{"formula": "C6H4S4", "sg": "P-1", "xc": "HSE06+D3(BJ)", "remark": "doubtful: the cell isn't fully relaxed", "lowest optical phonon at the zone centre (negative if imaginary) [cm⁻¹]": 22.61}